According to RPBE on rescaled rev-vdW-DF2 geometries, a subsurface Si interstitial in Al3Sc(111) (Al/Sc termination) (1.1 silicon atoms per nm², in the most stable of the sites lying up to 2.15 Å under the surface) (remark: the same calculation in rev-vdW-DF2 missed its lab check on pure metals; metastable, as a structure with a displaced host atom lies lower) has an absorption energy (Si taken from solid Si, negative if exothermic) of 0.58 eV and an energy with respect to surface-adsorbed Si of 0.94 eV.
At the DD-RSH-CAM level, Fe substituting for Al in Al7InN8 (Cm) (chemically ordered alloy, 2a site, 4 N neighbors, mean bond length 1.91 Å) shows a minimum Fe–N interatomic distance in charge state +1 of 1.94 Å, a Fe off-site displacement, q = +1 of 0.05 Å, a minimum Fe–N interatomic distance in charge state 0 of 1.96 Å, a Fe off-site displacement, q = 0 of 0.01 Å, a minimum Fe–N interatomic distance in charge state -1 of 2.06 Å and a Fe off-site displacement, q = -1 of 0.02 Å.